LDA predicts that ordered Sn0.75Ge0.25Se (space group #8) (under an applied pressure of 1.5 GPa) has a computed band gap of 0.29 eV.

PBEsol gives the magnesium scandium molybdenum oxide MgScMoO4 (space group #74) a computed band gap of 0.00 eV.